Computed values

Formula, Space group, System, Method, Remark, Result
HfPtNiIn(110) surface, F-43m, film thickness 9.0 Å, HISS+SOC, -, DOS within ~0.2 eV of E_F 0.419 states/eV per atom
FeZn2(001) surface, Cmcm, film thickness 6.3 Å, GGA-PBEsol, -, DOS within ~0.2 eV of E_F 0.779 states/eV per atom; maximum local spin moment 2.541 Bohr magnetons
RhGaSb(110) surface, F-43m, film thickness 6.5 Å, r²SCAN, -, DOS within ~0.2 eV of E_F 0.692 states/eV per atom
Rh2Al3, P-3m1, -, vdW-DF3-opt1, -, DOS within ~0.2 eV of E_F 0.570 states/eV per atom
Ta5RhPt4, P4/mmm, "(110) surface, 7.9 Å film", GGA-PBEsol, -, DOS within ~0.2 eV of E_F 1.143 states/eV per atom
YScSe2(10-10) surface, P-3m1, film thickness 9.9 Å, LDA, doubtful, DOS within ~0.2 eV of E_F 0.738 states/eV per atom
MoRh4Pt4, I4/mmm, "(100) surface, 12.2 Å film", HSE, -, DOS within ~0.2 eV of E_F 0.752 states/eV per atom
PtSeTe, P21/m, "(010) surface, 5.9 Å film", HSE, -, DOS within ~0.2 eV of E_F 0.307 states/eV per atom
La4Bi2AsN2(010) surface, C2/m, film thickness 6.2 Å, GGA-PBEsol, -, DOS within ~0.2 eV of E_F 0.311 states/eV per atom
Sc2Hf2N3, C2/m, -, HISS, -, DOS within ~0.2 eV of E_F 0.225 states/eV per atom
Ba2AgIn2(010) surface, C2/m, film thickness 10.4 Å, GGA-PBEsol, -, DOS within ~0.2 eV of E_F 0.732 states/eV per atom
LaRhGe2, Cmcm, -, r²SCAN, -, DOS within ~0.2 eV of E_F 0.483 states/eV per atom
TaGe(001) surface, P213, film thickness 7.6 Å, r²SCAN, -, DOS within ~0.2 eV of E_F 0.474 states/eV per atom
BaAuIn3(100) surface, I4mm, film thickness 4.7 Å, v2-sregTM, -, DOS within ~0.2 eV of E_F 0.830 states/eV per atom
Ca2AuGa, Amm2, -, r²SCAN, -, DOS within ~0.2 eV of E_F 0.770 states/eV per atom; Fermi velocity averaged over the Fermi surface 4.436 10⁵ m/s
Ba2ScO4(001) surface, I4/mmm, film thickness 13.2 Å, r²SCAN, -, DOS within ~0.2 eV of E_F 1.220 states/eV per atom